Calculated properties

| Crystal | Symmetry | Case | Theory | Remark | Result |
|---|---|---|---|---|---|
| trigonal Pd2SnSe3 | P-3 | neutral vacant Se site (Va_Se), supercell of 36 atoms | HSEsol | - | mean density of states in a window of roughly ±0.4 eV centred on E_F 0.333 states/eV per atom |
| (110)-oriented monoclinic Ba2Sr8Mg surface | C2/m | d_slab = 12.1 Å | hybrid DFT (HSE06) | - | mean density of states in a window of roughly ±0.2 eV centred on E_F 1.227 states/eV per atom |
| cubic NaBa4B3N6 | Im-3m | K-on-Ba substitution (K_Ba), 1 out of 16 | r²SCAN+D3(BJ) | doubtful: the moment doesn't fit the electron count, so bands are partly filled on this k-mesh | total magnetic moment per cell 0.728 μ_B; largest local magnetic moment (spin contribution) 0.019 μ_B |
| rhombohedral Al6Ge5 | R-3c | C-on-Al substitution (C_Al), x_C = 2.78% | DFT (PBEsol) | doubtful: the cells may differ in a second way, such as a distortion that only some of them made, so their differences needn't come from the stated change | doped-site bond distance d_avg, averaged over the 5 nearest neighbours 2.295 Å |
| (100)-oriented orthorhombic Sc5Co2In4 surface | Pbam | d_slab = 11.2 Å | DFT (PBEsol) | - | mean density of states in a window of roughly ±0.2 eV centred on E_F 0.709 states/eV per atom |
| tetragonal Cu2InAlSe4 | I-42m | - | DFT (r2SCAN) | - | effective mass of electrons 0.09 m0 |
| rhombohedral Sn4BiTe5 | R-3m | neutral Bi-on-Te antisite (Bi_Te) (site 1 of 3), supercell of 30 atoms | hybrid DFT (HSE06) | - | mean density of states in a window of roughly ±0.4 eV centred on E_F 0.358 states/eV per atom |
| tetragonal Ra2YOsO6 | I4/mmm | - | DFT (PBEsol) | not the ground state; doubtful: the moment doesn't fit the electron count, so bands are partly filled on this k-mesh | mean density of states in a window of roughly ±0.4 eV centred on E_F 0.292 states/eV per atom; degree of spin polarisation around E_F 38.42 %; largest local magnetic moment (spin contribution) 1.371 μ_B |